Task: estimate the r²SCAN result for the (100) surface of Sc2CuGa2 (P4/mbm) (9.7 Å slab).
Answer: work function Φ 3.29 eV

Q: What does vdW-DF3-opt1 give for the (100) surface of Ta2WB2 (P4/mbm) (15.2 Å slab)?
A: The work function Φ is 4.51 eV.

Task: estimate the PBEsol result for the (100) surface of Mn2Pd6Ag (C2/m) (8.2 Å slab) (remark: not the ground state).
Answer: work function Φ 4.54 eV

Task: estimate the r2SCAN+rVV10 result for the (010) surface of Cu2AsSe2S (Cmc21) (3.7 Å slab).
Answer: work function Φ 5.55 eV